Rh2PtBi2Sb (rhodium platinum bismuth antimonide) in #194
functional: r2SCAN+rVV10
magnetic moment: 0.0 μB/atom

Cu3ZnAl2Si5AsP12 in #82
functional: DFT (r2SCAN)
magnetic moment: 0.0 μB/atom